Computed values

Q: What does a mean-field microkinetic model on r2SCAN+rVV10//rev-vdW-DF2 (worse than guessing on published processes) give for AB-type thermal Ru ALD on Ru(10-11) (A = Ru(dmpd)(EtCp), B = H2O) (doses: 10 Pa for 2 s then 100 Pa for 10 s, with 5 s purges, dmpd: 2,4-dimethylpentadienyl) (remark: this model missed its lab check; the model has no sink for the precursor's carbon, so any that stays limits growth; self-limited growth)?
A: The net Ru GPC at 300 °C is 0.52 atoms/nm² and the net Ru GPC at 400 °C is 1.2 atoms/nm².